DFT results

r2SCAN meta-GGA run on ZrMoN₂ (P-6m2) finished: formation energy from the elements = -1.0 eV atom⁻¹
DFT (PBE) run on ordered Mg₀.₄Zn₀.₆O (R-3m), silver dopant on a zinc site (Ag_{Zn}) (site 2 of 2), 1 out of 12 finished: calculated energy separation between the highest filled and lowest empty states = 0.000 eV
DFT (PBEsol) run on AlGa3P3As (Amm2) finished: formation energy from the elements = -0.4 eV atom⁻¹
PET-OMat-S (machine-learned potential) run on Co (Fm-3m), C substituting for Co, 1 in 27 finished: substitutional energy = 2.1 eV
optB86b-vdW run on Bi₂ScTiO₆ (R3) (remark: doubtful: the cell and its end members may not have kept one structure) finished: ΔE_mix vs. R3c BiScO₃ and R3c BiTiO₃ = 16.72 meV atom⁻¹
DFT-LDA run on AlB2-type NbB2 (P6/mmm), Zr substituting for Nb, 1 in 8 finished: N(E) within ~0.4 eV of E_F = 0.326 states/eV per atom
DFT (PBEsol) run on Fe2Si (I4/mmm) finished: volume per atom = 10 A^3/atom
DFT (PBEsol) run on NiIr₃ (Pm-3m) (remark: doubtful: it includes the strain energy of another functional's geometry) finished: ΔE_mix vs. Fm-3m Ir and Fm-3m Ni = 107.6 meV atom⁻¹